- InPd4Sc3 [R-3m]: r²SCAN worst-axis resistivity scaling figure of merit ρ_0 × λ 14.5 ×10⁻¹⁶ Ω m²